Computed values

tetragonal VSb2O4 (P42/mbc) was studied in HSE, where its calculated band gap equals 0.0 eV.
A (310)-oriented surface of monoclinic Mn3TiTc2O9 (Cc) was studied in r2SCAN+U, where its surface energy equals 1.5 J/m2.